Simulation summary

Within r²SCAN, an O atom (bonded to 3 In and 1 Zn; 2.89 Å from the defect) at interstitial H (charge -1; as a hydroxyl; nearest metals In at 2.5 Å, In at 2.6 Å, In at 2.7 Å, In at 2.7 Å and In at 3.0 Å) in amorphous indium gallium zinc oxide with an atomic ratio of In:Ga:Zn = 10:1:1 (remark: not checked against measurements; a learned potential made the glass; it may ionize in a larger cell; metals trap two of the electrons, and in HSE06 such forms are almost never as stable as charge +1; includes a lasting rearrangement of the glass; without the cell's charged background, about 0.2 eV higher per unit of positive charge; with the core hole its sign may differ) is found to have an initial-state O 1s binding-energy shift (relative to its element's mean in the defect-free film) of 0.02 eV and an initial-state O 1s binding-energy shift (relative to the same atom without the defect) of -0.25 eV.

the reaction Ru(Me-amd)2(CO)2* → Ru(Me-amd)2(CO)* + CO* on Ru(0001) precovered with 10.1 H per nm² (1.59 nm² cell, Me-amd: N,N'-dimethylacetamidinate) was studied in harmonic transition-state theory on RPBE//rev-vdW-DF2 (remark: the search may have missed a lower arrangement of the layer; may be too fast, as any rise to the separated fragments isn't counted; the reactant is unbound in this method, so this means little), where its log10 of the forward rate constant in s⁻¹ (200 °C) equals 8.7, its log10 of the forward rate constant in s⁻¹ (300 °C) equals 9.5 and its log10 of the forward rate constant in s⁻¹ (400 °C) equals 10.1.

An F atom (in F5Mo; bonded to Mo, and to Hf of the surface) of reacted MoF6 (split into F5MoO (with O from the slab, on Hf) and F (on Hf)) on hydroxylated monoclinic HfO<sub>2</sub>(001) surface (7.6 bridging OH/nm²) (surface coverage 0.95 nm⁻²) was studied in PBEsol ΔSCF on r²SCAN+rVV10 geometries (remark: not checked against measurements; other products may be lower), where its core-level F 1s binding-energy shift (relative to F bonded to Mo in gaseous MoF6) equals -3.22 eV.

Within RPBE, Cl at the bcc W Σ9 (221)[1-10] symmetric tilt GB (1 solute atom per 0.90 nm²) (remark: only its sign in r2SCAN was checked against measurements) is found to have a Rice-Wang change in the work of separation per solute atom (negative if embrittling) (solute left where the cleavage finds it) of -3.75 eV.

the gas-phase ion-pair formation e⁻ + YCl2(NMe2) → YCl(NMe2)⁺ + Cl⁻ + e⁻ was studied in CCSD(T)//ωB97X-D3(BJ) (remark: not checked against measurements), where its thermochemical threshold energy at 0 K equals 7.65 eV.

The band of the O-H stretch of hydrogen-bonded OH bonded to two Al (the higher in wavenumber of 2 such; one mode per cell) at the reacting site before the step O-H* + O-Hf(OH)3* → (O)2Hf(OH)2* + H2O (earlier: HfCl4 binds at O-H and loses Cl as HCl, then H2O replaces the grafted group's Cl with OH, releasing HCl (three times)) on hydroxylated α-Al<sub>2</sub>O<sub>3</sub>(0001) with a bridging OH density of 15.3 nm⁻² (slab model with a cell area of 1.4 nm²) was studied in rev-vdW-DF2 (remark: not checked against measurements), where its infrared intensity (per cell, field normal to the surface) equals 97 km/mol.

The band of the Si-O stretch of OH bonded to Si (mixed with the motion of the slab's own bonds; the lower in wavenumber of 2 such; one mode per cell) at the reacting site before the step Hf-O-H* + SiMe3(NMe2) → Hf-O-SiMe3* + HNMe2 (earlier: HfCl4 binds at O-H and loses Cl as HCl, then H2O replaces the grafted group's Cl with OH, releasing HCl (three times)) on α-cristobalite SiO<sub>2</sub>(101) surface with 4.9 single silanol groups per nm² (slab model with a cell area of 1.6 nm²) was studied in r²SCAN+rVV10, where its mean length of the stretching bonds equals 1.630 Å, its Cartesian force constant between the bond's two atoms (along the bond) equals 26.3 eV/Å² and its share of the named motion in the band equals 76 %.

P migration by the interstitial mechanism in CoSi (P213) (at rest P takes a site of Si and pushes that atom out) was studied in r²SCAN (remark: not checked against measurements; the barrier for three-dimensional diffusion is at rougher settings; one hop wasn't confirmed by a DFT saddle, so a barrier may be higher; reaching this path from the most stable site may cost more), where its migration barrier for diffusion in three dimensions (without zero-point energy) equals 0.85 eV and its migration barrier for diffusion in three dimensions (with zero-point energy) equals 0.84 eV.

Within LDA, polar orthorhombic ZrO<sub>2</sub> (space group Pca2_1) with 3.12% of the cations replaced by La and 1.56% of the anions replaced by Cl (zero stress, one Zr<sub>31</sub>LaO<sub>63</sub>Cl SQS supercell, coherent switching path through the t-phase) (remark: the same calculation in r2SCAN+rVV10 missed its lab check; real films switch at far lower fields) is found to have an intrinsic coercive field from the path's steepest slope (forward) of 11.2 MV/cm and an intrinsic coercive field from the path's steepest slope (backward) of 10.7 MV/cm.

Within r²SCAN, Al on the La site in A-type lanthanum oxide (charge +1, C1 but nearly Cs symmetry, local vibrational mode: the 4th highest of 4) is found to have a share of the mode's kinetic energy (on the defect's Al) of 0.28, a share of the mode's kinetic energy (on an O 1.80 Å from the defect's Al, the highest in share of 3 such) of 0.21, a share of the mode's kinetic energy (on an O 1.81 Å from the defect's Al) of 0.16, a share of the mode's kinetic energy (on an O 1.80 Å from the defect's Al, the 2nd highest in share of 3 such) of 0.13, a share of the mode's kinetic energy (on an O 1.80 Å from the defect's Al, the 3rd highest in share of 3 such) of 0.09 and an angle of the motion from the c axis (for the defect's Al) of 13 degrees.

Within DD-PBE0 on HSE06 geometries, Re on Ga's site in β-Ga2O3 (C2/m) (charge +1, spin 3/2, on the Ga site with 6 O at a mean 2.00 Å, about Cs symmetry, nucleus: Re with 6 O at 2.00 to 2.06 Å, part of the defect and with the most spin) is found to have a net spin on the atom (in its Voronoi cell) of 2.319 electrons.

Within GGA-PBEsol, a single Rh adatom atop a coherently strained Co monolayer on Rh(111) (remark: a lower site may have been missed; it's partly embedded in the top layer; the added element's arrangement is assumed) is found to have a distance to the nearest Co atom (at its lowest site) of 2.27 Å, a height above the clean surface's outermost atom (at its lowest site) of 0.86 Å, a Bader charge (at its lowest site) of -0.29 e and a magnitude of its Hirshfeld spin moment (at its lowest site) of 0.76 μB.

Within PBE0-D3(BJ)//ωB97X-D3(BJ), the gas-phase dissociative ionization e⁻ + Cr(CO)4(PMe3) → Cr(CO)4 + PMe3⁺ + 2 e⁻ (remark: not checked against measurements) is found to have a thermochemical threshold energy at 0 K of 9.61 eV.

Within PBEsol on r²SCAN geometries, a single Y impurity atom in H-free SiOC glass with 9% C (mean of per-cell minimum-energy sites) (remark: not checked against measurements; the glass is a bond-switching model) is found to have a transition level above valence band (+1/0) of 3.52 eV.

Within r²SCAN on r²SCAN+rVV10 geometries, one N2 molecule in Zr<sub>2</sub>Al<sub>2</sub>O<sub>7</sub> (amorphous) (at one cell's bottleneck, in a ring of 1 Al, 3 Zr and 4 O atoms, centred 1.84 Å from the nearest atom of the undisturbed glass, closest contact N to O 2.18 Å) (remark: not checked against measurements; a learned potential made the glass; bonds of the glass change; for the intact gas, which may also react with the glass; the gas is partly an ion, which semilocal DFT favours; the barrier is only a lower bound for its path; a lower path may be missing) is found to have a barrier to permeation (highest point of the easiest path through the glass, relative to the free gas) of 5.20 eV and a barrier to diffusion (highest point of the easiest path through the glass, relative to the lowest site) of 3.72 eV.

interstitial carbon close to the interface of Al<sub>2</sub>O<sub>3</sub> with the (0001) face of 4H-SiC (0.6 Å into the amorphous Al<sub>2</sub>O<sub>3</sub> from interface 2, the C face, (000-1), of 4H-SiC against Al<sub>2</sub>O<sub>3</sub>, bonded to 1 C + 1 O at charge +2, bonded to 1 Al + 1 C + 1 O at charge -4) was studied in HSE06 (remark: one site in one model; includes a wider rearrangement of the stack; not converged with the cell's size; this method missed its lab check), where its transition level above valence band of 4H-SiC (0/-4) equals 1.96 eV, its transition level below conduction band of 4H-SiC (0/-4) equals 1.17 eV, its transition level above valence band of amorphous Al2O3 (0/-4) equals 4.35 eV and its transition level below conduction band of amorphous Al2O3 (0/-4) equals 1.09 eV.

Mn on the B site in boron nitride (F-43m, #216) (net spin moment: 4 μB for charge 0, 5 μB for charge -1) was studied in HSE06 (remark: such values missed their lab check), where its relaxation energy (charge 0, from the geometry of charge -1) equals 0.55 eV, its Huang Rhys factor (charge 0, from the geometry of charge -1) equals 5.3, its effective phonon energy (charge 0, along the 0/-1 configuration coordinate) equals 91 meV, its relaxation energy (charge -1, from the geometry of charge 0) equals 0.59 eV, its Huang Rhys factor (charge -1, from the geometry of charge 0) equals 5.5 and its effective phonon energy (charge -1, along the 0/-1 configuration coordinate) equals 95 meV.

Within ωB97X-D3(BJ), gaseous MgCp(NEt2) (name: (cyclopentadienyl)(diethylamido)magnesium) is found to have a zero-point energy of 6.068 eV.

An O atom (bonded to 3 Al at 1.75 to 1.84 Å; 3.0 Å from the defect's centre; 2.8 Å into the amorphous Al2O3 from the interface) at an O vacancy with 2 N in place of 2 O beside it (charge +6; 0.1 Å into the amorphous Al2O3 from the interface) in a stack of bilayer of a-Al<sub>2</sub>O<sub>3</sub> on top of a-InGaZnO<sub>4</sub> was studied in r²SCAN ΔSCF on HSE06 geometries (remark: atoms' shifts narrowly missed their lab check; one small model of the interface; includes a wider rearrangement of the stack; an unsure alignment; atoms move off their sites), where its core-level O 1s binding-energy shift (relative to the mean line inside the amorphous Al2O3 without the defect) equals 2.80 eV.

A C atom (bonded to H and 2 C, and to Si of the surface) of intact adsorbed Ru(EtCp)2 on bare β-Si3N4(0001) (coverage 0.67 per nm²) was studied in r²SCAN on r²SCAN+rVV10 geometries (remark: the surface is metastable, as it has a lower form; partly dissociated, with a bond stretched by over 18%), where its Bader charge of C (ground state) equals -0.65 e, its Bader charge of C (with the core hole, counting its charge) equals -1.35 e and its adsorbate's gain of Bader electrons with the core hole (which overstates the charge transfer) equals 0.34.

gaseous Mo(CO)4(PMe3) (name: tetracarbonyl(trimethylphosphine)molybdenum) was studied in G0W0@ωB97X-D3(BJ)//ωB97X-D3(BJ) (remark: not checked against measurements), where its binding energy of occupied level 13 (counted from the highest, with levels of like energy grouped) equals 15.3 eV, its binding energy of occupied level 14 (counted from the highest, with levels of like energy grouped) equals 15.4 eV, its binding energy of occupied level 15 (counted from the highest, with levels of like energy grouped) equals 15.4 eV, its binding energy of occupied level 16 (counted from the highest, with levels of like energy grouped) equals 15.9 eV, its binding energy of occupied level 17 (counted from the highest, with levels of like energy grouped) equals 17.5 eV and its binding energy of occupied level 18 (counted from the highest, with levels of like energy grouped) equals 18.1 eV.

a Si vacancy defect near the (001) Si/HfO<sub>2</sub> interface (4.6 Å into the Si from interface 2, the lower (001) face of Si against HfO2, at a site bonded to 4 Si) was studied in HSE06 (remark: one site in one model; the defect moves or rebonds away from this site), where its net spin moment (charge state -1) equals 1 μB, its shortest distance across the vacancy, Si-Si (charge state -1) equals 2.39 Å and its largest Hirshfeld spin of one atom, on Si (charge state -1) equals 0.41 μB.

Within r²SCAN ΔSCF on r²SCAN+rVV10 geometries, a Cl atom (bonded to Nb; Cl-Nb 2.27 Å) of intact adsorbed NbCl5 on dimerized Si(100) (2×1) fully covered by OH/H pairs, one per dimer, with the OH groups in line along one side of the row (surface coverage 0.85 nm⁻²) (remark: not checked against measurements; the surface is metastable, as it has a lower form) is found to have an initial-state part of the Cl 2p3/2 shift (relative to Cl bonded to Nb in gaseous NbCl5, a mean over 5 such atoms) of -0.57 eV.

Within r²SCAN+rVV10, a free-standing (001) slab of antipolar orthorhombic (Pbca) ZrO<sub>2</sub> with 6 cation layers (10.1 × 5.3 × 5.1 Å cell setting, adsorbate-free, 2 Zr-site La dopant(s) and 1 vacant O site(s) per 53 Å² cell, dopants at mid-thickness) (remark: not checked against measurements; the doped film is only metastable) is found to have a solution energy (taking up hexagonal La2O3 and giving off monoclinic ZrO2) of 0.406 eV per La and a magnitude of the change on doping in the vacuum-level step of 0.49 eV.

Migration of the P interstitial in titanium monosilicide (Pnma, #62) (highest-lying saddle configuration for diffusion in 3D, phosphorus neighboured by 3 Si and 3 Ti, host titanium dislodged from lattice sites) was studied in r²SCAN, where its Bader charge of P equals -1.67 e and its Bader volume of P equals 18.0 Å³.

Within DD-r²SCAN, a vacancy of Hf in HfZrO4 (Pc) (net spin 0 μB at charge -2 and 1 μB at charge -3, in a metastable form at charge -3) (remark: a lower electronic state was found; one charge is never the lowest (negative U); one vibration describes it poorly; such values missed their lab check) is found to have a Huang Rhys factor (charge -2, from the geometry of charge -3) of 34, an effective phonon energy (charge -2, along the -2/-3 configuration coordinate) of 87 meV and an effective phonon energy (charge -3, along the -2/-3 configuration coordinate) of 50 meV.

the reaction Pt(MeCp)* → Pt(cyclo[C(CH2)CHCHCHCH])* + H* on Pt(111) was studied in rev-vdW-DF2 (remark: this method puts whole depositions too far uphill; an adsorbate's ring lies on the surface, and has nearly left its metal), where its reaction energy (each species adsorbed separately) equals -0.06 eV.

The etch step (*GeH)(*Si)2SiH + Cl2(g) → (*Si)2SiHCl + *GeHCl (Cl2 breaking the Si-Ge dimer bond) on H-terminated Si<sub>0.5</sub>Ge<sub>0.5</sub>(100)-(2×1) with one H per dimer atom (scission of the 2.46 Å bond at the Si center initially coordinated by one H (1.49 Å), two Si (2.35, 2.36 Å) and one Ge (2.46 Å), 1.22 nm² cell) was studied in rev-vdW-DF2//r²SCAN+rVV10 (remark: r2SCAN+rVV10 missed its lab check on barriers; a lower path may exist; for an etchant aimed at that atom, though a free one may go elsewhere; one random arrangement of the alloy), where its activation barrier (from the adsorbed state) equals 0.21 eV, its transition-state energy (relative to the separated reactants) equals -0.07 eV and its overall barrier (largest rise from any state to a later one) equals 0.21 eV.

an interstitial S atom just below the stepped (211) surface of iridium (1.4 × 10¹⁴ S atoms/cm², most stable position in the 2.15–4.3 Å depth range) was studied in rev-vdW-DF2 (remark: metastable, as a structure with a displaced host atom lies over 1 eV lower), where its largest displacement of a host atom equals 0.44 Å and its strain energy of the host lattice equals 3.10 eV.

A Zn atom (neighbours O at 1.86, 1.93, 2.01 and 2.48 Å; nearest metal Zn at 2.79 Å) in amorphous indium zinc oxide with an atomic In:Zn ratio of 1:3 (melt-quench model no. 7, without defects) was studied in r²SCAN ΔSCF (remark: not checked against measurements; a learned potential made the glass), where its core-level Zn 2p binding-energy shift (relative to its element's mean in the defect-free film) equals 0.62 eV.

Within HSE06, P on the Ge site adjacent to Hf on the Ge site in quartz-type germanium dioxide (charge 0, spin 1/2, about C1 symmetry, nucleus: O with 1 P at 1.53 Å and 1 Hf at 2.23 Å, 2.63 Å from the atom with the most spin) (remark: this charge is never the stable one) is found to have an isotropic ¹⁷O hyperfine coupling a of -120 MHz, an axial ¹⁷O hyperfine coupling b (A∥ = a + 2b) of -10.3 MHz, a quadrupole coupling eQVzz/h of ¹⁷O of -4.50 MHz, a field-gradient asymmetry η of 0.65, a net spin on the atom (in its Voronoi cell) of 0.098 electrons and a net s spin on the atom (in its PAW sphere) of 0.013 electrons.

Zn on the Al site adjacent to Zn on the Al site in aluminum nitride (charge +1, spin 3/2, about Cs symmetry, nucleus: Al with 4 N at 1.86 to 1.89 Å, 1.89 Å from the atom with the most spin) was studied in r²SCAN on HSE06 geometries, where its quadrupole coupling eQVzz/h of ²⁷Al equals -4.38 MHz and its net spin on the atom (in its Voronoi cell) equals -0.004 electrons.